First-principles data

[r2SCAN] CdHg₅S₂Se₂Te₂ (space group C2): energy of mixing from Cd3SSeTe and Hg3SSeTe in the Imm2 structure = -7.692 meV/atom